Simulation summary

With DFT (PBEsol), we obtain for spinel dimagnesium silicate a lowest zone-centre optic mode frequency (negative when imaginary) of 198.9 cm-1, a direction-averaged optical dielectric constant of 3.112, a mean long-wavelength refractive index of 1.764 and a birefringence Δn (ne − no) of 0.000. As measured, Mg2SiO4 (forsterite, Pnma) has a size of the birefringence of 0.035 (at 589 nm, gamma minus alpha). As measured, Mg2SiO4 (olivine) has a refractive index of 1.651 (at 589 nm, mean index).